First-principles data

NaZnUN3 [P21/m] | DFT-r2SCAN | E(VB) − E(VB−1) 0.49 eV
rhombohedral Cs2NaAg3F12 [R-3] | DFT-r2SCAN | E(VB) − E(VB−1) 0.03 eV
Ba2Lu2O5 [Ima2] | DFT-r2SCAN | E(VB) − E(VB−1) 0.08 eV
monoclinic LiCa2InO4 [P2/m] | DFT-r2SCAN | E(VB) − E(VB−1) 0.00 eV
orthorhombic LuAP [Cmcm] | DFT-r2SCAN | E(VB) − E(VB−1) 0.04 eV
monoclinic NaAgGaCl5 [C2/c] | r2SCAN+rVV10 | E(VB) − E(VB−1) 0.00 eV
Rb2LiVS4 [Fddd] | r2SCAN+rVV10 | E(VB) − E(VB−1) 0.00 eV
monoclinic SiBrCl [Cc] | r2SCAN+rVV10 | E(VB) − E(VB−1) 1.54 eV
Cs2AgZn2F7 [I4/mmm] | DFT-r2SCAN | E(VB) − E(VB−1) 0.00 eV
tetragonal Ag2AuPSe4 [I-4] | r2SCAN+rVV10 | E(VB) − E(VB−1) 0.00 eV
monoclinic Ca2Ga2GeO7 [P21] | DFT-r2SCAN | E(VB) − E(VB−1) 0.00 eV
sodium rhodizonate (NaC3O3) | DFT-r2SCAN | E(VB) − E(VB−1) 0.30 eV
monoclinic C10H10N8 [P21/c] | r2SCAN+rVV10 | E(VB) − E(VB−1) 0.00 eV
K4Au2SbAs [Amm2] | r2SCAN+rVV10 | E(VB) − E(VB−1) 0.60 eV
Rb2AgPSe4 [P-1] | r2SCAN+rVV10 | E(VB) − E(VB−1) 0.03 eV
orthorhombic PrPS [Pnma] | DFT-r2SCAN | E(VB) − E(VB−1) 0.00 eV
rhombohedral Ba3SrY2Sb2O12 [R3] | DFT-r2SCAN | E(VB) − E(VB−1) 0.00 eV
rhombohedral Na3Tl3PdO8 [R-3m] | DFT-r2SCAN | E(VB) − E(VB−1) 0.00 eV
tetragonal CsSnF5 [P4/mmm] | DFT-r2SCAN | E(VB) − E(VB−1) 0.34 eV
rhombohedral K2LiSnF6 [R-3m] | DFT-r2SCAN | E(VB) − E(VB−1) 2.92 eV
RbBiCu2Cl6 [R-3] | r2SCAN+rVV10 | E(VB) − E(VB−1) 0.00 eV
rhombohedral Be2(BO3)Cl [R-3c] | DFT-r2SCAN | E(VB) − E(VB−1) 0.00 eV
tetragonal Sr2Ca2BiSbO [I4mm] | r2SCAN+rVV10 | E(VB) − E(VB−1) 0.00 eV
orthorhombic Ac2PtO4 [Cmce] | DFT-r2SCAN | E(VB) − E(VB−1) 0.00 eV
tetragonal RbAgC2 [P4/mmm] | DFT-r2SCAN | E(VB) − E(VB−1) 0.00 eV
monoclinic KNN [Pm] | DFT-r2SCAN | E(VB) − E(VB−1) 0.02 eV
rhombohedral CoSc7Br12 [R-3] | r2SCAN+rVV10 | E(VB) − E(VB−1) 0.00 eV
monoclinic Rb3PrTm2Te6 [C2/m] | r2SCAN+rVV10 | E(VB) − E(VB−1) 0.00 eV
orthorhombic Ca2AcNbN4 [Pmn21] | DFT-r2SCAN | E(VB) − E(VB−1) 0.08 eV
tetragonal CsRb2PdCl5 [P4/mbm] | r2SCAN+rVV10 | E(VB) − E(VB−1) 0.00 eV
monoclinic Sr(N3)F [P21/m] | DFT-r2SCAN | E(VB) − E(VB−1) 0.01 eV
orthorhombic SZO [Imma] | DFT-r2SCAN | E(VB) − E(VB−1) 0.09 eV